First-principles data

Formula & Space group & Theory & Mean plasma frequency [eV] \\
\hline
In$_{3}$AsS$_{2}$ & Immm & r2SCAN, from the Fermi surface & 5.22 \\
TiInS$_{2}$ & P6$_{3}$/mmc & r2SCAN, from the Fermi surface & 4.08 \\